one-shot HSE06 on r2SCAN+rVV10 orbitals and geometries predicts that an unsupported 5-cation-layer ZrO₂ (111) slab cleaved from the cubic Fm-3m phase (clean surface, symmetry-constrained) (remark: not checked against measurements) has a bulk energy of the parent phase with respect to monoclinic P21/c bulk of 174.4 meV per cation.

scalar-relativistic r2SCAN gives an isolated neutral C–Ta atom pair (lowest electronic state found, unrestricted calculation) an expectation value of the S² operator with the atoms 0.5 Å apart of 0.75, an expectation value of the S² operator with the atoms 0.6 Å apart of 3.76, an expectation value of the S² operator with the atoms 0.7 Å apart of 3.76, an expectation value of the S² operator with the atoms 0.8 Å apart of 3.76, an expectation value of the S² operator with the atoms 0.9 Å apart of 3.75 and an expectation value of the S² operator with the atoms 1 Å apart of 3.75.

B2GP-PLYP-D3(BJ)//ωB97X-D3(BJ) gives the gas-phase dissociative electron attachment e⁻ + HfCp2H → HfCpH⁻ + Cp (remark: not checked against measurements; spin-contaminated) a thermochemical onset at 0 K of 4.77 eV.

transition-state theory on r2SCAN+rVV10 gives the reaction O-H* + Ru(cymene)(chd) → O-Ru(cymene)(chd·H)* (Ru(cymene)(chd) = (1,3-cyclohexadiene)(p-cymene)ruthenium) on amorphous TiO2 with 4.1 OH per nm² (1.46 nm² cell, gas at 10 Pa) (remark: this method missed its lab check on sticking probabilities; a lower path may exist; one patch of a glass that a learned potential made; the product can fall back, so it assumes a further step that takes 1 s) a common logarithm of the net per-site reaction rate in s⁻¹ at 150 °C, competition from other reactions ignored of 3.3, a common logarithm of the net per-site reaction rate in s⁻¹ at 250 °C, competition from other reactions ignored of -0.3, a common logarithm of the net per-site reaction rate in s⁻¹ at 350 °C, competition from other reactions ignored of -2.9 and a common logarithm of the net per-site reaction rate in s⁻¹ at 450 °C, competition from other reactions ignored of -4.7.